Computed values

crystal; space group; case; method; remark; result
Ta5Si3; Fmmm, No. 69; -; mBEEF; -; density of states within about 0.4 eV of the Fermi level 0.350 states/eV per atom
Sn3BiTe4; R-3m; (10-10) surface, 6.6 Å film; DFT-PBEsol; -; density of states within about 0.2 eV of the Fermi level 0.333 states/eV per atom
Na5InO4; Pmmn; (010) surface, 7.6 Å film; DFT-PBEsol; -; surface energy 0.72 J/m2
AlZn3Ag3; P6_3/m, No. 176; (0001) facet, t_film = 6.7 Å; DFT-PBEsol; -; work function 4.66 eV
Co4LaCaAs4; P4/mmm, No. 123; (101) facet, t_film = 14.8 Å; DFT (LDA); -; work function 4.62 eV
BaTeI; Immm, No. 71; -; PBEsol+D3(BJ); -; hole mass (harmonic mean over directions) 1.307 m_e
Zr2MnIn2S6; C2/m, No. 12; (010) facet, t_film = 16.3 Å; AM05; not the ground state; ionization energy 4.73 eV
Co3ZrSi2; P6/mmm, No. 191; Ge-on-Si substitution, 1 in every 12 substituted; hybrid DFT (HSE06); -; density of states within about 0.4 eV of the Fermi level 0.322 states/eV per atom
IrBaGe3; I4mm, No. 107; Pb-on-Ge substitution (4-fold site), 1 in every 15 substituted; hybrid DFT (HSE06); -; substitution energy 0.70 eV
ZnLaSi; P6_3/mmc, No. 194; neutral interstitial C atom, periodic cell with 36 atoms; DFT-PBEsol; -; density of states within about 0.4 eV of the Fermi level 0.534 states/eV per atom
A15 AuV3; -; -; r²SCAN+D3(BJ); -; density of states within about 0.4 eV of the Fermi level 1.316 states/eV per atom
GaRuU; P31m, No. 157; -; DFT-PBEsol; -; "lattice constant a 6.685 Å; lattice constant c 4.063 Å"
Pd3PtSr2; R-3m, No. 166; neutral vacancy on the Pt sublattice, relative to the pure elements, supercell of 24 atoms; DFT (r2SCAN); -; defect formation energy 2.39 eV
VNICl3; P-1, No. 2; 2D form, thickness of 2 layers; rev-vdW-DF2; -; electron affinity 5.44 eV
CuPt2; P3m1, No. 156; neutral antisite Pt on the Cu sublattice (next to 3 Cu and 9 Pt), supercell size: 36 atoms, chemical potential limit: Pt-rich; DFT (r2SCAN); -; defect formation energy -0.12 eV
PdAgSn4; P4/mmm; (101) surface, 7.6 Å film; DFT (r2SCAN); -; surface energy 0.46 J/m2
AlMn2W; Fm-3m, No. 225; (110) facet, t_film = 6.2 Å; DFT (r2SCAN); -; calculated band gap 0.00 eV
ordered Cd0.2Hg0.6Zn0.2S; Cm, No. 8; neutral vacancy on the Hg sublattice (site 3 of 3), periodic cell with 30 atoms; DFT-PBEsol; -; "calculated widest gap near the Fermi level 0.236 eV; calculated gap between filled and empty levels 0.000 eV"
Li4La3SbO8; I4mm; -; DFT-PBEsol; -; calculated band gap 0.52 eV
GaAl3PAs3; P3m1; neutral As vacancy (next to 3 Al and 1 Ga), 32-atom cell; r²SCAN+D4; doubtful: the moment doesn't fit the electron count, so bands are partly filled on this k-mesh; "net spin moment of the cell 0.889 μB; largest spin moment on one atom 0.087 μB"
CsPdO6I; P312; -; MACE-MPA-0 (machine-learned potential); -; "elastic constant C44 4.94 GPa; Poisson's ratio (Hill average) 0.326; longitudinal speed of sound in a polycrystal 3.350 km/s; transverse speed of sound in a polycrystal 1.703 km/s; elastic Debye temperature 214.9 K"
PtAgRbF6; P312, No. 149; neutral interstitial Li atom, relative to the pure elements, supercell of 27 atoms; hybrid DFT (HSE06); doubtful: it includes the strain energy of another functional's geometry; defect formation energy -1.46 eV
Pt3V2S3Se7; Cm, No. 8; 2D form, thickness 1 layer; r²SCAN+D3(BJ)-ATM; doubtful; ionization energy 5.40 eV
ZnBa2O3; C2/c, No. 15; Ru-on-Zn substitution, 1 in every 4 substituted; r²SCAN+rVV10; -; "calculated widest gap near the Fermi level 0.714 eV; calculated gap between filled and empty levels 0.714 eV"